Calculated properties

Formula & Case & Functional & Remark & Result \\
\hline
amorphous InGaZnO4 (cooled at 3 K/ps) & In atom (bonded to 6 O; 3.48 Å from the defect) at an O vacancy (charge 0; the missing O was bonded to 1 Ga and 2 Zn; nearest metals Zn at 1.5 Å, Ga at 1.7 Å, Zn at 1.9 Å, Zn at 3.2 Å and Zn at 3.5 Å) & LAK on r2SCAN geometries & such values missed their lab check, which had only other elements; a learned potential made the glass & ¹¹⁵In nuclear quadrupole coupling constant (C_Q) -357 MHz \\
amorphous In-Ga-Zn oxide (In:Ga:Zn = 3:1:1) & In atom (with a share of the trapped electrons; neighbours O at 2.15, 2.16, 2.20, 2.22 and 2.35 Å; nearest metal Ga at 2.96 Å; 1.93 Å from the defect) at an O vacancy (charge 0; the missing O was bonded to 2 In and 1 Ga; nearest metals Ga at 1.6 Å, In at 1.9 Å, In at 2.6 Å, In at 3.5 Å and In at 3.7 Å) & HSE06 on r2SCAN geometries & such values missed their lab check, which had only other elements; a learned potential made the glass; it may ionize in a larger cell & ¹¹⁵In nuclear quadrupole coupling constant (C_Q) -154 MHz; electric-field-gradient (EFG) asymmetry η 0.71 \\
amorphous In2O3 & In atom (bonded to 5 O; 3.65 Å from the defect) at an O vacancy (charge +2; the missing O was bonded to 3 In; nearest metals In at 2.1 Å, In at 2.1 Å, In at 2.3 Å, In at 3.5 Å and In at 3.6 Å) & r²SCAN & such values missed their lab check, which had only other elements; a learned potential made the glass; includes a lasting rearrangement of the glass & ¹¹⁵In nuclear quadrupole coupling constant (C_Q) -264 MHz; electric-field-gradient (EFG) asymmetry η 0.21 \\
a-In–Ga–Zn–O with cation ratio In:Ga:Zn = 2:1:1 & In atom (bonded to 5 O at 2.11 to 2.37 Å), pristine, quenched model 4 & LAK on r2SCAN geometries & such values missed their lab check, which had only other elements; a learned potential made the glass & ¹¹⁵In nuclear quadrupole coupling constant (C_Q) -208 MHz \\
amorphous In-Ga-Zn oxide (In:Ga:Zn = 10:1:1) & In atom (bonded to 6 O at 2.15 to 2.25 Å), defect-free, quenched sample 1 & r²SCAN & such values missed their lab check, which had only other elements; a learned potential made the glass & ¹¹⁵In nuclear quadrupole coupling constant (C_Q) 143 MHz; electric-field-gradient (EFG) asymmetry η 0.78 \\
a-In–Ga–Zn–O with cation ratio In:Ga:Zn = 5:1:3 & In atom (neighbours O at 2.16, 2.18, 2.22, 2.23, 2.46 and 2.53 Å; H at 1.78 Å; nearest metal Zn at 2.97 Å; 1.78 Å from the defect) at interstitial H (charge -1; as H on metal; nearest metals In at 1.8 Å, In at 2.1 Å, Zn at 2.3 Å, In at 3.2 Å and In at 3.3 Å) & LAK on r2SCAN geometries & such values missed their lab check, which had only other elements; a learned potential made the glass; usually not the lowest form at this charge; includes a lasting rearrangement of the glass & ¹¹⁵In nuclear quadrupole coupling constant (C_Q) -267 MHz; electric-field-gradient (EFG) asymmetry η 0.83 \\
a-In-Zn-O (cation ratio In:Zn = 1:1) & In atom (bonded to 5 O at 2.07 to 2.33 Å), pristine, quenched model 3 & HSE06 on r2SCAN geometries & such values missed their lab check, which had only other elements; a learned potential made the glass & ¹¹⁵In nuclear quadrupole coupling constant (C_Q) 250 MHz \\
amorphous In-Zn oxide (In:Zn = 5:1) & In atom (bonded to 5 O at 2.07 to 2.26 Å), defect-free, quenched sample 2 & HSE06 on r2SCAN geometries & such values missed their lab check, which had only other elements; a learned potential made the glass & ¹¹⁵In nuclear quadrupole coupling constant (C_Q) -203 MHz \\
a-In–Ga–Zn–O with cation ratio In:Ga:Zn = 1:4:1 & In atom (bonded to 5 O at 2.09 to 2.25 Å), pristine, quenched model 1 & r²SCAN & such values missed their lab check, which had only other elements; a learned potential made the glass; the sign means little, as η is near 1 & ¹¹⁵In nuclear quadrupole coupling constant (C_Q) -243 MHz; electric-field-gradient (EFG) asymmetry η 0.98 \\
a-In-Ga-O (cation ratio In:Ga = 1:1) & In atom (neighbours O at 2.10, 2.21, 2.22 and 2.28 Å; H at 1.77 Å; nearest metal Ga at 3.29 Å; 1.77 Å from the defect) at interstitial H (charge -1; as H on metal; nearest metals In at 1.8 Å, Ga at 2.7 Å, In at 2.8 Å, Ga at 2.9 Å and Ga at 3.1 Å) & LAK on r2SCAN geometries & such values missed their lab check, which had only other elements; a learned potential made the glass; usually not the lowest form at this charge; the sign means little, as η is near 1 & ¹¹⁵In nuclear quadrupole coupling constant (C_Q) 284 MHz; electric-field-gradient (EFG) asymmetry η 0.98 \\
a-In–Ga–Zn–O with cation ratio In:Ga:Zn = 4:2:3 & In atom (bonded to 6 O; 2.77 Å from the defect) at interstitial H (charge +1; as a hydroxyl; nearest metals Zn at 2.3 Å, Zn at 2.6 Å, Zn at 2.7 Å, In at 2.8 Å and In at 2.8 Å) & HSE06 on r2SCAN geometries & such values missed their lab check, which had only other elements; a learned potential made the glass & ¹¹⁵In nuclear quadrupole coupling constant (C_Q) -170 MHz \\
amorphous In-Ga-Zn oxide (In:Ga:Zn = 3:1:2) & In atom (bonded to 5 O; 3.70 Å from the defect) at an O vacancy holding one H (charge +1; as H on metal; the missing O was bonded to 1 In, 1 Ga and 2 Zn; nearest metals Zn at 2.0 Å, Zn at 2.0 Å, In at 2.5 Å, Ga at 2.9 Å and Ga at 3.2 Å) & LAK on r2SCAN geometries & such values missed their lab check, which had only other elements; a learned potential made the glass & ¹¹⁵In nuclear quadrupole coupling constant (C_Q) 222 MHz \\
a-In–Ga–Zn–O with cation ratio In:Ga:Zn = 4:1:1 & In atom (bonded to 6 O; 2.87 Å from the defect) at interstitial H (charge +1; as a hydroxyl; nearest metals In at 2.7 Å, Ga at 2.7 Å, In at 2.7 Å, In at 2.8 Å and In at 2.9 Å) & LAK on r2SCAN geometries & such values missed their lab check, which had only other elements; a learned potential made the glass & ¹¹⁵In nuclear quadrupole coupling constant (C_Q) 165 MHz \\
amorphous In-Ga-Zn oxide (In:Ga:Zn = 2:1:2) & In atom (bonded to 5 O; to 6 O without the defect; 2.47 Å from the defect) at an O vacancy holding one H (charge -1; as H on metal; the missing O was bonded to 3 In and 1 Ga; nearest metals Ga at 1.6 Å, In at 2.2 Å, In at 2.4 Å, In at 2.5 Å and Ga at 3.4 Å) & HSE06 on r2SCAN geometries & such values missed their lab check, which had only other elements; a learned potential made the glass; it may ionize in a larger cell; metals trap two of the electrons, and in HSE06 such forms are almost never as stable as charge +1; includes a lasting rearrangement of the glass; the sign means little, as η is near 1 & ¹¹⁵In nuclear quadrupole coupling constant (C_Q) 181 MHz \\
a-In-Zn-O (cation ratio In:Zn = 1:2) & In atom (neighbours O at 2.07, 2.14, 2.16, 2.17 and 2.22 Å; nearest metal Zn at 2.86 Å; 2.66 Å from the defect) at interstitial H (charge +1; as a hydroxyl; nearest metals Zn at 2.4 Å, Zn at 2.6 Å, Zn at 2.6 Å, In at 2.7 Å and In at 2.8 Å) & LAK on r2SCAN geometries & such values missed their lab check, which had only other elements; a learned potential made the glass & ¹¹⁵In nuclear quadrupole coupling constant (C_Q) 158 MHz; electric-field-gradient (EFG) asymmetry η 0.72 \\
a-In–Ga–Zn–O with cation ratio In:Ga:Zn = 2:1:3 & In atom (bonded to 6 O at 2.10 to 2.44 Å), pristine, quenched model 1 & r2SCAN with semicore states & such values missed their lab check, which had only other elements; a learned potential made the glass & ¹¹⁵In nuclear quadrupole coupling constant (C_Q) 388 MHz \\